First-principles data

tetragonal Ta2VC3 (space group #139) / MACE-MPA-0 (machine-learned potential) / formation energy: -0.6 eV/atom
C54-titanium disilicide / DFT (LDA) / formation energy: -0.7 eV/atom [experiment: formation enthalpy -42.9 kcal/mol, or -0.62 eV/atom (orthorhombic)]
monoclinic Sn2Si5C5 (space group #8) / DFT-r2SCAN / formation energy: 0.7 eV/atom
tetragonal Cu2WS4 (copper tungsten sulfide) (space group #111), nanosheet, 1 layer / vdW-DF-cx (remark: doubtful: it includes the strain energy of another functional's geometry) / formation energy: -0.4 eV/atom
beta-lutetium disilicate / DFT-PBE / formation energy: -3.3 eV/atom
tetragonal Ta2WMo2 (space group #107) / DFT-PBE (remark: doubtful: it includes the strain energy of another functional's geometry) / formation energy: -0.2 eV/atom
orthorhombic ordered NiGe0.5Si0.5 (space group #31) / optB88-vdW / formation energy: -0.3 eV/atom
rhombohedral Cs4BaBr6 (space group #167) / revPBE (remark: doubtful: it includes the strain energy of another functional's geometry) / formation energy: -1.9 eV/atom